Calculated properties

rev-vdW-DF2 run on low-cristobalite SiO2(101) (single-silanol coverage: 4.9 nm⁻²), band of the Si-O stretch of OH bonded to Si (the lower in wavenumber of 2 such; one mode per cell) at the reacting site after the step Zn-O-H* + HfCl4 → Zn-O-HfCl3* + HCl (earlier: ZnMe2 binds at O-H and loses Me as CH4, then H2O replaces the grafted group's Me with OH, releasing CH4), cell covering 1.6 square nanometres (remark: such values missed their lab check in r2SCAN+rVV10; the product may have lower forms) finished: harmonic vibrational wavenumber ν̃ = 848 cm^-1
r²SCAN+rVV10 run on hydroxylated monoclinic HfO2(-111), with 2.3 terminal OH and 2.3 bridging OH per nm², gain peak (mostly the O-H stretch of OH bonded to Hf and Mo) in the infrared difference spectrum (after less before, reacting groups only, field normal to the surface, 20 cm-1 line width) of the step O-MoF5* + H2O → O-MoF4(OH)* + HF (earlier: MoF6 binds at O-H and loses F as HF), 1.3 nm² cell (remark: not checked against measurements; other bonds also changed, which the equation doesn't show; the product may have lower forms) finished: integrated absorption intensity A gained per cell, as for one IR line of equal height = 27 km/mol
r²SCAN on r²SCAN+rVV10 geometries run on 2H-WSe2 (P63/mmc) with a substitutional Ti_W density of 6.7×10²⁰ cm⁻³ (4.17% of the W sublattice), bulk layered host at its undoped r2SCAN+rVV10 lattice constants, regularly spaced neutral dopants, without spin-orbit effects (remark: not checked against measurements) finished: conduction valley energy at k = K + 0.25(H − K) relative to the CBM in the undoped host = 0.255 eV, change upon doping in the energy offset from the CBM of the conduction valley at fractional position 0.25 on the path from K to H = 0.003 eV, depth of the valence valley at K below the valence band edge in the undoped host = 0.225 eV, change on doping of the energy by which the K valence valley sits below EV = -0.047 eV
optB88-vdW//rev-vdW-DF2 run on the reaction MoI4* → MoI3* + I* on Si-terminated Mo3Si(110) precovered with 7.4 Cl per nm², 1.35 nm² cell (remark: the same calculation in rev-vdW-DF2 missed its lab check on clean surfaces' barriers; the layer rearranges into a higher form than its reference, and a lower one may exist; any barrier to entering the layer is left out) finished: ETS relative to the gas-phase reactant = -0.93 eV
r²SCAN run on gallium zinc oxide (amorphous, 1 Ga per 1 Zn), 10 O atoms (those within 4 Å of the defect) at an O vacancy (charge +2; the missing O was bonded to 2 Ga and 1 Zn; nearest metals Zn at 1.5 Å, Ga at 2.1 Å, Ga at 2.9 Å, Zn at 3.1 Å and Ga at 3.3 Å) (remark: not checked against measurements; a learned potential made the glass; includes a lasting rearrangement of the glass; without the cell's charged background, about 0.2 eV higher per unit of positive charge) finished: site-averaged initial-state O 1s CLBE shift relative to the same sites without the defect = 0.19 eV
HSE06-D3//r²SCAN+rVV10 run on XeF2 adsorbed on the clean β-Ga2O3(010) surface, non-dissociative adsorption, θ = 0.73 nm⁻² (remark: not checked against measurements; the surface is metastable, as it has a lower form; at best metastable, as a reacted form is lower in r2SCAN+rVV10) finished: adsorption energy, negative when adsorption is favourable = -1.11 eV
r²SCAN run on SiC in No. 186, interstitial nitrogen at the basal 30° Shockley partial with an carbon core, 4H polytype, Burgers vector 1/3⟨1-100⟩, line along ⟨11-20⟩, glide plane (0001), core structure: glide set, with its core atoms paired along the line, one defect per 12.3 Å of line (remark: this method missed its lab check in Si; the core shifts or is rebuilt, so it depends on the defects' spacing) finished: segregation energy to the dislocation with EF at VBM + 0.44 eV, sign chosen so that positive means attraction = 4.00 eV, segregation energy to the dislocation with EF at VBM + 1.85 eV, sign chosen so that positive means attraction = 3.64 eV
PBEsol on HSE06 geometries run on monoclinic ZrO2, Ag_Zr defect, charge 0, spin 1/2, about C1 symmetry, nucleus: O with 2 Zr at 2.08 to 2.12 Å and 1 O at 2.36 Å, with the most spin (remark: a lower, rearranged state exists) finished: isotropic ¹⁷O HFCC = -24.1 MHz, ¹⁷O dipolar hyperfine coupling T (A∥ = a_iso + 2T) = -93.2 MHz, ¹⁷O CQ = -9.85 MHz, spin-up minus spin-down electron count in the atom's Voronoi cell = 0.626 electrons
RPBE//r²SCAN+rVV10 run on amorphous InGaZnO4 with 6.9 OH per nm², reaction OH* + AcOH → OAc* + H2O (surface group's replacement), 1.16 nm² cell (remark: not checked against measurements; one patch of a glass that a learned potential made) finished: activation energy from the adsorbed state = 0.06 eV, barrier height measured from the separated reactants = -0.03 eV, reverse barrier from the adsorbed products = 0.00 eV, effective activation barrier E_eff (maximum height of any state above any preceding state, desorption included) = 0.06 eV
transition-state theory on rev-vdW-DF2//r²SCAN+rVV10 run on clean 2×1-reconstructed Si(001), reaction H2O(g) → OH* + H* (dissociative adsorption) at facing atoms of two dimer rows (bare Si and bare Si), calculated in a cell of 2.36 square nanometers (remark: r2SCAN+rVV10 missed its lab check on barriers; a state with two lone dangling bonds may have a lower, spin-polarized form) finished: log10(r/s⁻¹) per free site from the gas at 1 Torr and 400 °C = 3.8, log10(r/s⁻¹) per free site from the gas at 1 Torr and 600 °C = 3.5, log10(r/s⁻¹) per free site from the gas at 1 Torr and 800 °C = 3.4, log10(r/s⁻¹) per free site from the gas at 1 Torr and 1000 °C = 3.4, log10 surface reaction rate constant (s⁻¹, from the adsorbed state, 400 °C) = 8.8, log10 surface reaction rate constant (s⁻¹, from the adsorbed state, 600 °C) = 9.8
r²SCAN+rVV10 with HSE06 band edges run on antimonselite (Sb2Se3), W_Sb defect, Wyckoff position 4c, coordinated by 5 Se at an average distance of 2.84 Å, most favourable growth conditions, Δμ_W = -0.88 eV and Δμ_Sb = 0 eV relative to the elemental phases (remark: the defect may not keep this charge in a larger cell; not checked against measurements) finished: formation energy E_f of the defect with charge -3 for a Fermi level at the top of the valence band = 6.85 eV
r²SCAN run on W in No. 229, migration of the Pt_W–Va_W pair, path: the lowest for long-range travel (remark: the same calculation in PBEsol missed its lab check) finished: ΔP_min, lowest principal value of the transition-state elastic dipole tensor less the orientational average of the ground-state one (P > 0 for expansion) = -3.6 eV, intermediate principal value of the saddle-point elastic dipole tensor relative to the orientation-averaged ground state (positive = expansive) = 3.9 eV, largest eigenvalue of ΔPij = Pij(saddle) − ⟨Pij(ground state)⟩ averaged over orientations (positive for lattice expansion) = 6.4 eV
PBE0-D3(BJ)/SMD//B3LYP-D4 run on cleavage of the Si–O bond in Si(CH2CH2CF3)(CH3)2-OSiH3 (a model cluster for a silylated oxide or low-k dielectric) by aqueous HF2⁻, associative pathway, 3 additional explicit waters, etchant concentration 1 mol/L (remark: this method missed its lab check) finished: free energy of the pre-reaction complex with respect to the isolated reactants at 25 °C = 35.6 kJ mol⁻¹, Gibbs free energy of the first transition state (Si-F bond formation and 2 H transfers) relative to the separated reactants at 25 °C = 93.3 kJ mol⁻¹, Gibbs free energy of the intermediate (adduct) relative to the separated reactants at 25 °C = 88.5 kJ mol⁻¹, G_rel of transition state 2 (H transfer and Si–O bond rupture, 25 °C, zero at the isolated reactants) = 91.8 kJ mol⁻¹, Gibbs energy ΔG of the post-reactive complex relative to the reactants at infinite separation (25 °C) = 34.0 kJ mol⁻¹
optB88-vdW on rev-vdW-DF2 geometries run on pristine Re(0001), ordered monolayer of the amine C4H11N (R-NH2 → RNH2*, R = butyl), molecular coverage 4.36 nm⁻², 2 per periodic cell (remark: not checked against measurements) finished: ΔE_rxn per molecule (vs uncoated surface + gas, negative if favourable) = -1.33 eV
B3LYP-D4/C-PCM run on aqueous oxidation of the Si-Ge bond of SiH2-Ge on an edge of a ten-atom cage cut from silicon and capped with H, as on a (100) face, with Si elsewhere (a cluster model of SiGe) by H2O2, stepwise oxidation mechanism, 3 additional explicit waters, etchant concentration 1 mol/L (remark: this method missed its lab check; ωB97M-V's barriers for Ge and SiGe are far above those from measured etch rates) finished: ΔG at 25 °C from the lower to the upper of the two points defining the ωB97M-V barrier = 124.8 kJ mol⁻¹
HSE06 run on an O vacancy with added F near the interface of SiO2 on Si(001) (model 3), 0.4 Å into the amorphous SiO2 from interface 1 (remark: one site in one model; the passivant doesn't stay bonded at the defect; its rebonding leaves an atom further out short of a bond; its depth differs with its charge; not checked against measurements) finished: F dissociation energy to an interstitial site 5.2 Å into a-SiO2, EF at the silicon midgap (positive if bound) = 1.42 eV, binding energy of F relative to an interstitial F 5.2 Å into the amorphous SiO2, EF at the conduction-band minimum of Si (positive = bound) = 0.89 eV
r²SCAN+rVV10 run on a shorted capacitor of wurtzite Al0.67Sc0.33N (0001) between Ti-ended TiN(111) electrodes, 8 cation planes thick, ordered alloy with zigzag chains of the rarer cation, rock-salt TiN strained to fit the film, abrupt single-domain model, with Sc in place of all the outermost cations at its top interface, polarized toward the top interface (remark: not checked against measurements; the electrode is strained by up to 5.6%) finished: change in electron barrier height at the top interface relative to the stoichiometric interface = -0.31 eV
r²SCAN-D4//ωB97X-D3(BJ) run on encounter complex of RuH2(PF3)3 and HI en route to the oxidative-addition product RuH3I(PF3)3 in the gas phase, multiplicity = 1 (remark: not checked against measurements) finished: ΔH(298 K) relative to separated reactants = -84.1 kJ mol⁻¹
r²SCAN-D4//ωB97X-D3(BJ) run on the gas-phase protolysis Ga(CH3)(NH2)2 + NH3 → Ga(NH2)3 + CH4 (remark: the same calculation in ωB97M-V missed its lab check on activation energies) finished: 298 K activation enthalpy for the singlet channel measured from the separated-reactant asymptote = 89.4 kJ mol⁻¹
ωB97M-V/C-PCM//B3LYP-D4 run on aqueous cleavage of the Si-Si bond of SiH(OSiH3)(SiH3)-SiH3 (a cluster model of silicon's native oxide) by OH⁻ with N(CH3)4⁺, 3 additional explicit water molecules, 1 M preassociated etchant, associative pathway (remark: this method missed its lab check; rough, as its top isn't a saddle) finished: Gibbs energy of activation at 25 °C taken as the largest increase from the reactants or any preceding minimum = 31.0 kJ mol⁻¹, log10 of the per-bond transition state theory rate in s⁻¹ at 25 °C with 1 M preformed etchant complex = 7.4
r²SCAN ΔSCF on HSE06 geometries run on HfO2 on In-terminated InAs(001), O atom (bonded to 1 Si at 1.68 Å and 2 Hf at 2.15 to 2.40 Å; bonded to the added Si; 1.3 Å into the amorphous HfO2 from the interface) at an In dangling bond (backed by two As and one O) with Si in place of the In (charge +1; spin moment 1 μB; 0.1 Å into the InAs from the interface) in a stack (remark: atoms' shifts narrowly missed their lab check; one small model of the interface; the mean of any spin-split line) finished: core-level shift (CLS) of O 1s from its mean binding energy inside the pristine (defect-free) amorphous HfO2 = 0.66 eV
RPBE//r²SCAN+rVV10 run on Ge(100)-(2×1) with each dimer capped by two Cl, one per atom, plus 6.3 adsorbed O per nm², reaction H2O(g) → O(surface) + H2(g), simulation cell with a 1.28 nm² cross-section parallel to the surface (remark: r2SCAN+rVV10 missed its lab check on metals; a rebuilt layer, which a real surface needn't reach) finished: mean energy of reaction for building up this coverage from zero = 0.42 eV
ωB97M-V//r²SCAN+rVV10 run on CuBr surface with (110) orientation, reaction Cu* + Br* + 2 PMe3(g) → Cu vacancy + CuBr(PMe3)2(g) at a top Cu atom (originally bonded to 3 Br), simulation cell with a 1.78 nm² cross-section parallel to the surface (remark: not checked against measurements; the whole slab distorted, so it may not be the real surface) finished: overall ΔE per removed atom = -0.14 eV
r²SCAN+rVV10//rev-vdW-DF2 run on AlH(CH3)2Cl + NiCl → AlH(CH3)Cl + Ni(CH3)Cl reaction with all species adsorbed on Al-terminated NiAl(100) (remark: the same calculation in rev-vdW-DF2 missed its lab check; a bond is so stretched that an adsorbate may be little more than its pieces) finished: activation energy Ea (reference: reactants adsorbed separately) = 0.49 eV
r²SCAN+rVV10 on rev-vdW-DF2 geometries run on pristine Ni(111), ordered monolayer of the alkyne C10H18 (R-C≡CH → RCC* + ½ H2, R = octyl), molecular coverage 3.85 nm⁻², 1 per periodic cell (remark: not checked against measurements) finished: ΔE_rxn per molecule (vs uncoated surface + gas, negative if favourable) = -2.56 eV, bare-surface work function Φ0 = 5.03 eV
DD-RSH-CAM run on HfZrO4 in P-1, As on O's site, an ordered alloy, on the 2i site with 1 Hf + 2 Zr + 1 O neighbours at a mean 2.20 Å (remark: a further charge may be stable; this method missed its lab check) finished: most positive thermodynamically stable charge state = 7 e
HSE06 on r²SCAN geometries run on amorphous InGaZnO_x (In/Ga/Zn molar ratio 2/3/1), In atom (bonded to 7 O; to 6 O without the defect; 2.40 Å from the defect) at an O vacancy (charge +2; the missing O was bonded to 3 In and 1 Ga; nearest metals In at 2.4 Å, In at 2.4 Å, In at 2.5 Å, Ga at 2.6 Å and Ga at 2.6 Å) (remark: such values missed their lab check, which had only other elements; a learned potential made the glass; includes a lasting rearrangement of the glass) finished: C_Q(¹¹⁵In) = -105 MHz
LAK on r²SCAN geometries run on amorphous In-Ga-Zn oxide (In:Ga:Zn = 3:2:1), In atom (bonded to 7 O; 3.88 Å from the defect) at an O vacancy holding one H (charge +1; as H on metal; the missing O was bonded to 1 In, 2 Ga and 1 Zn; nearest metals Ga at 1.8 Å, In at 2.0 Å, Ga at 2.6 Å, Zn at 3.1 Å and Ga at 3.2 Å) (remark: such values missed their lab check, which had only other elements; a learned potential made the glass; the sign means little, as η is near 1) finished: C_Q(¹¹⁵In) = -259 MHz
RPBE//rev-vdW-DF2 run on reaction HCOOH* → HCO* + OH* on Ru(0001) precovered with 3.1 Me-amd per nm², 1.59 nm² cell, Me-amd: N,N'-dimethylacetamidinate (remark: it binds differently on the clean surface; the clean surface's cell may differ in width) finished: change in transition-state energy from the clean surface, with both energies relative to the gas = 1.32 eV
DD-PBE0 on HSE06 geometries run on wurtzite AlN, Hf_Al-Y_Al, charge -1, spin 1, about Cs symmetry, nucleus: Hf with 5 N at 2.08 to 2.85 Å, part of the defect and with the most spin (remark: hardly checked against measurements for such a metal; the orbital term is left out, and may be large; the isotropic part lacks core polarization) finished: isotropic hyperfine coupling constant of ¹⁷⁷Hf = 63.9 MHz, dipolar ¹⁷⁷Hf hyperfine coupling constant T (A∥ = a_iso + 2T) = -7.68 MHz
r²SCAN+rVV10//rev-vdW-DF2 run on SiH3N(CH3)2 on Si-terminated TaSi2(10-12) with 7.9 Br atoms per nm² preadsorbed, 1.53 nm² of surface per periodic cell (remark: the layer has a lower arrangement that the search missed; may include a further rebuilding of the surface; a rough estimate, and no saddle; the path's top lies elsewhere) finished: energy required to push the molecule through the adsorbed layer, relative to the gas = 0.91 eV
binary-encounter-Bethe (BEB) theory on Hartree-Fock orbitals with an ωB97M-V threshold run on gaseous IrO2(OH)2, name: dihydroxodioxoiridium (remark: not checked against measurements; its ionization threshold is unsure) finished: total electron-impact ionization cross section at 10 eV = 0.00479 Å²